PET-MAD-S 1.6 (machine-learned potential) run on CaAgCu4 (F-43m) finished: bulk modulus = 79 GPa
LDA run on Sr2RuN2 (I4/mmm) finished: bulk modulus = 85 GPa
r²SCAN run on Nb3Al5 (Cmmm) finished: bulk modulus = 144 GPa
PBEsol run on Sc2Cu2C (R-3m) finished: bulk modulus = 104 GPa
MACE-MPA-0 (machine-learned potential) run on ordered HgS0.25Se0.75 (Cm) finished: bulk modulus = 41 GPa
WC run on AlSnCu (Ima2) finished: bulk modulus = 91 GPa
PBEsol run on CuAuSb4 (Fdd2) finished: bulk modulus = 80 GPa
PET-MAD-S 1.6 (machine-learned potential) run on NbWRhAl (P4mm) finished: bulk modulus = 195 GPa
PBEsol run on Ga2SSe2 (Cm) finished: bulk modulus = 33 GPa
SevenNet-0 (machine-learned potential) run on Cs2Ca2SbBi (P4mm) (remark: doubtful: it relaxed to a cell whose proportions differ from the given one's by over 8%) finished: bulk modulus = 20 GPa
PET-OMat-S (machine-learned potential) run on ordered In0.8Ga0.2As0.2P0.8 (R3m) finished: bulk modulus = 58 GPa
HSE06 run on Ca2Os2Si2C (C2/m) finished: bulk modulus = 108 GPa